Calculated properties

HSE06+D3 run on CsZn2AlTe4 in P3221 finished: total magnetic moment per atom = 0.00 μB per atom